First-principles data

When HfGeSi (space group No. 63) is calculated with r2SCAN+rVV10, the formation enthalpy is -0.54 eV per atom.
We ran strained cells' stresses (r2SCAN) on SnSe2 (space group No. 227) (temperature: 900, bands: hse06, carriers: holes, doping: 19) and found that its longitudinal modulus CL as entered in AMSET is 68 GPa.
We ran r2SCAN+rVV10 on NaAl(CN2)2 (space group No. 62) and found that its formation enthalpy is -0.59 eV per atom.
When SrGa4ThN6 (space group No. 8) is calculated with PBEsol, the volume is 13.8 Å3/atom.
When Ti7MnFe16Si8 (space group No. 107) is calculated with r2SCAN, the calculated energy gap is 0.00 eV.
We ran r2SCAN on CaTh3P3 (space group No. 221) and found that its middle principal plasma frequency normalised by the highest is 1, its solar absorptivity of a planar surface is 56 %, its luminous transmittance in daylight (200 nm film) is 0.00 %, its quasi-static Q_LSPR (−ε1/ε2) at 555 nm is 0.00, its power reflection coefficient at 555 nm is 35 % and its difference in reflectivity between polarization directions at a wavelength of 555 nm is 0 points.
When FeBe2Al4 (space group Cmcm) is calculated with r2SCAN, the D_calc is 3.35 g/cc, the energy above the lowest-energy combination of other phases is 105 meV/atom, the cohesive energy (E_coh) is 3.86 eV per atom and the DOS at the Fermi level is 0.27 per eV per atom.
We ran r2SCAN on the Mg3Al3N5 (11-20) surface (space group No. 160) and found that its surface energy σ is 1.82 J/m^2.
We ran r2SCAN on Cs2CuNbTe4 (space group No. 5) and found that its shear modulus G is 6 GPa and its Young's modulus is 15 GPa.
We ran r2SCAN on ScMnRh2 (space group No. 123) and found that its K0 is 158 GPa.
When CdSnP2 (space group No. 122) (temperature: 300) is calculated with Boltzmann equation in PET-MAD, on a structure that the potential relaxed and DFT didn't, the wave-like tunneling fraction of κL at 300 K from the Boltzmann transport equation with a machine learning potential is 0.60 %, the 4ph share of the total scattering rate of heat-carrying phonons at 300 K (phonon BTE with an ML potential) is 16.5 %, the MFP below which phonons contribute 50% of κ_lat at 300 K (ML potential, BTE) is 346.0 nm, the 300 K lattice thermal conductivity (LTC) along a from the Peierls–Boltzmann equation using a machine-learned potential is 17.59 W m⁻¹ K⁻¹, the MLIP-based phonon thermal conductivity in the b direction at 300 K from Boltzmann transport theory is 17.59 W m⁻¹ K⁻¹ and the c-axis κ_lat at 300 K from Boltzmann transport with a machine-learned force field is 18.08 W m⁻¹ K⁻¹. Experiment gives it a thermal conductivity of 14 W/(m K) (chalcopyrite, 300 K).
We ran r2SCAN on Mg4PtCu (space group No. 97) and found that its shear modulus G is 31 GPa and its Young's modulus is 81 GPa.
When the Mg2Ti3C2O3 (0001) surface (space group No. 166) is calculated with r2SCAN, the surface energy σ is 1.98 J/m^2.
We ran r2SCAN+rVV10 on SrSn2S3 (space group No. 44) and found that its formation enthalpy is -1.11 eV per atom.
We ran r2SCAN on the Na2YSbO (110) surface (space group No. 123) and found that its surface energy σ is 0.74 J/m^2.
We ran r2SCAN on Be3GePN5 (space group P1) and found that its formation enthalpy is -0.98 eV per atom.
When MgAl2GeN4 (space group Pmn21) is calculated with HSE06, the total magnetic moment per atom is 0.00 Bohr magnetons per atom.
When the Mo2Tc2C (01-18) surface (space group No. 166) is calculated with r2SCAN, the surface energy σ is 1.96 J/m^2.
When the Ca2Cu9Zn8 (21-31) surface (space group No. 166) is calculated with r2SCAN, the surface energy σ is 1.29 J/m^2.
We ran r2SCAN+rVV10 on CaGe(BF4)Cl3 (space group No. 148) and found that its total magnetic moment per atom is 0.00 Bohr magnetons per atom.
When ScMgGaAl5 (space group No. 123) is calculated with PBEsol, the K0 is 79 GPa.
We ran r2SCAN+U on the (001) surface of Cd2NiO4 (space group P4122) (no spin) and found that its surface energy σ is 1.04 J/m^2.
We ran r2SCAN on ZrSn2O6 (space group P-31m) and found that its D_calc is 6.41 g/cc, its energy above the lowest-energy combination of other phases is 99 meV/atom and its cohesive energy (E_coh) is 5.64 eV per atom.
We ran r2SCAN on Cs2RbCa2Mo2O8(AsO4) (space group C2/c) and found that its shear modulus G is 24 GPa and its Young's modulus is 62 GPa.